First-principles data

GGA-PBEsol predicts that SrCu2SiS3Se (P1) (-0.8% biaxial strain in the (001) plane) has a strain energy per atom of 1.081 meV per atom and an average in-plane stress (tensile positive) of -1.050 GPa. r2SCAN+rVV10 gives orthorhombic Pb3CdSSe3 (Imm2) ((001) plane strained biaxially by +1%, remaining dimensions unchanged) a strain energy per atom of 2.407 meV per atom and an average in-plane stress (tensile positive) of 1.395 GPa. PET-MAD-S 1.6+D3(BJ) (machine-learned potential) gives monoclinic MgCd5S6 (Cm) (-3.6% (010) biaxial strain) a strain energy per atom of 15.86 meV per atom and an average in-plane stress (tensile positive) of -2.817 GPa. MS1 predicts that C40 CrSi2 (-2.4% uniaxial strain parallel to [0001]) has a strain energy per atom of 8.863 meV per atom and a tension-positive uniaxial stress of -10.37 GPa. r²SCAN gives wurtzite ZnO (P63mc) (+1% uniaxial strain along [1-100], other dimensions held) a strain energy per atom of 0.770 meV per atom and a tension-positive uniaxial stress of 2.085 GPa. r²SCAN gives tetragonal InGa2AlSb4 (I-4) (+1% uniaxial strain parallel to [110]) a strain energy per atom of 0.751 meV per atom and a tension-positive uniaxial stress of 0.784 GPa. PET-OMAD-S (machine-learned potential) predicts that tetragonal B2NP (I-42d) (+1% uniaxial strain parallel to [100]) has a strain energy per atom of 1.056 meV per atom and a tension-positive uniaxial stress of 4.104 GPa. r²SCAN gives β-Mg2V2O7 (-2% (010) biaxial strain) a strain energy per atom of 5.499 meV per atom and an average in-plane stress (tensile positive) of -3.677 GPa.